Q: What does r2SCAN+rVV10 give for one adsorbed Pd atom on an Cu(110) substrate?
A: The shortest interatomic distance to Cu at the top of the lowest hopping barrier is 2.39 Å, the elevation above the unadsorbed surface's outermost atom at the activated state of the easiest hop is 1.24 Å, the Bader charge at the saddle point of the lowest-barrier hop is -0.28 e and the unsigned Hirshfeld spin moment of the adatom in the transition state for the easiest hop is 0.00 μ_B.